Calculated properties

compound, system, method, remark, result
near-interface C_O with added F in a-SiO₂/a-InGaZnO₄ (model 2), 4.0 Å into the amorphous InGaZnO4 from interface 1, HISS, one site in one model; includes a wider rearrangement of the stack; an unsure charge correction; not checked against measurements, "passivation reaction energy (negative if exothermic) exchanging atoms with F2 molecules (Fermi level at mid-gap of amorphous InGaZnO4) -3.33 eV; passivation reaction energy (negative if exothermic) from HF, releasing 1/2 H2 (Fermi level at mid-gap of amorphous InGaZnO4) -0.29 eV"
an O vacancy with added F near the interface of amorphous HfO2 on amorphous InGa3Zn2O8, 0.1 Å into the amorphous HfO2 from interface 2, HSE06 hybrid DFT, one site in one model; the defect moves or rebonds away from this site; a lower structure may be missing; not checked against measurements, "passivation reaction energy (negative if exothermic) exchanging atoms with F2 molecules (Fermi level at mid-gap of amorphous InGa3Zn2O8) -2.02 eV; passivation reaction energy (negative if exothermic) from HF, releasing 1/2 H2 (Fermi level at mid-gap of amorphous InGa3Zn2O8) 0.88 eV"
O vacancy with added F near the amorphous HfO₂/amorphous InGaZn₄O₇ interface, 0.1 Å into the amorphous InGaZn4O7 from interface 2, HSE06 hybrid DFT, one site in one model; a lower structure may be missing; not checked against measurements, "passivation reaction energy (negative if exothermic) exchanging atoms with F2 molecules (Fermi level at mid-gap of amorphous InGaZn4O7) -3.06 eV; passivation reaction energy (negative if exothermic) from HF, releasing 1/2 H2 (Fermi level at mid-gap of amorphous InGaZn4O7) -0.16 eV"
O vacancy with added F near the amorphous HfO₂/amorphous In₂O₃ interface, 5.4 Å into the amorphous HfO2 from interface 1, r2SCAN meta-GGA, one site in one model; a nearby site is lower; a lower state of another sort isn't counted; a lower structure may be missing; not checked against measurements, "passivation reaction energy (negative if exothermic) exchanging atoms with F2 molecules (Fermi level at mid-gap of amorphous In2O3) -4.15 eV; passivation reaction energy (negative if exothermic) from HF, releasing 1/2 H2 (Fermi level at mid-gap of amorphous In2O3) -1.33 eV"
Al on Ga's site with added F near the interface of amorphous Al2O3 on amorphous InGaZnO4, 0.4 Å into the amorphous InGaZnO4 from interface 1, HISS, one site in one model; includes a wider rearrangement of the stack; not checked against measurements, "passivation reaction energy (negative if exothermic) exchanging atoms with F2 molecules (Fermi level at mid-gap of amorphous InGaZnO4) -3.08 eV; passivation reaction energy (negative if exothermic) from HF, releasing 1/2 H2 (Fermi level at mid-gap of amorphous InGaZnO4) -0.04 eV"
a Ga dangling bond (backed by two As and one O) with added F near the interface of Al2O3 on cation-terminated In0.5Ga0.5As(001), "0.4 Å into the In0.5Ga0.5As from interface 1, the upper cation-terminated (001) face of In0.5Ga0.5As against Al2O3", HISS, "one site in one model; the site was built around H, so may be tight; a lower structure may be missing; not checked against measurements", "passivation reaction energy (negative if exothermic) exchanging atoms with F2 molecules (Fermi level at mid-gap of In0.5Ga0.5As) -4.14 eV; passivation reaction energy (negative if exothermic) from HF, releasing 1/2 H2 (Fermi level at mid-gap of In0.5Ga0.5As) -1.10 eV"
O vacancy with added F near the amorphous HfO₂/amorphous In₃GaZn₂O₈ interface, 0.1 Å into the amorphous HfO2 from interface 1, HISS, one site in one model; a lower structure may be missing; not checked against measurements, "passivation reaction energy (negative if exothermic) exchanging atoms with F2 molecules (Fermi level at mid-gap of amorphous In3GaZn2O8) -2.68 eV; passivation reaction energy (negative if exothermic) from HF, releasing 1/2 H2 (Fermi level at mid-gap of amorphous In3GaZn2O8) 0.36 eV"
oxygen vacancy after F addition in the near-interface region of Al₂O₃ (amorphous) on In₂O₃(001) (bixbyite), 0.0 Å into the bixbyite In2O3 from interface 1, r2SCAN meta-GGA, one site in one model; not checked against measurements, "passivation reaction energy (negative if exothermic) exchanging atoms with F2 molecules (Fermi level at mid-gap of bixbyite In2O3) -5.22 eV; passivation reaction energy (negative if exothermic) from HF, releasing 1/2 H2 (Fermi level at mid-gap of bixbyite In2O3) -2.40 eV"
a regular Si-Si bond with added F near the interface of nitrided SiO2 on Si(001), 1.2 Å into the Si from interface 1, HISS, one site in one model; not checked against measurements, "passivation reaction energy (negative if exothermic) exchanging atoms with F2 molecules (Fermi level at mid-gap of Si) -3.65 eV; passivation reaction energy (negative if exothermic) from HF, releasing 1/2 H2 (Fermi level at mid-gap of Si) -0.61 eV"
SiO₂ on Si₀.₇₅Ge₀.₂₅(110) with the in-plane lattice parameter of the Si₀.₇₅Ge₀.₂₅ fixed to that of Si, "Si dangling bond (backed by three Si, a centre of the Pb family) with added F near the interface, 0.8 Å into the Si0.75Ge0.25 from interface 2", HISS, "one site in one model; the site was built around H, so may be tight; a lower structure may be missing; not checked against measurements", "passivation reaction energy (negative if exothermic) exchanging atoms with F2 molecules (Fermi level at mid-gap of Si0.75Ge0.25) -4.82 eV; passivation reaction energy (negative if exothermic) from HF, releasing 1/2 H2 (Fermi level at mid-gap of Si0.75Ge0.25) -1.78 eV"
"threefold-coordinated Si defect (bonded to three Si) to which F is added, near the interface of Al₂O₃ on (001)-oriented Si", "0.6 Å into the Si from interface 2, the lower (001) face of Si against Al2O3", HSE06 hybrid DFT, "one site in one model; the site was built around H, so may be tight; a lower structure may be missing; not checked against measurements", "passivation reaction energy (negative if exothermic) exchanging atoms with F2 molecules (Fermi level at mid-gap of Si) -4.99 eV; passivation reaction energy (negative if exothermic) from HF, releasing 1/2 H2 (Fermi level at mid-gap of Si) -2.09 eV"
a Si dangling bond (backed by two Si and one O) with added F near the interface of HfO2/nitrided SiO2 on Si(001), "0.4 Å into the Si from interface 1, the upper (001) face of Si against SiO2", HISS, "one site in one model; the site was built around H, so may be tight; a lower structure may be missing; not checked against measurements", "passivation reaction energy (negative if exothermic) exchanging atoms with F2 molecules (Fermi level at mid-gap of Si) -5.59 eV; passivation reaction energy (negative if exothermic) from HF, releasing 1/2 H2 (Fermi level at mid-gap of Si) -2.55 eV"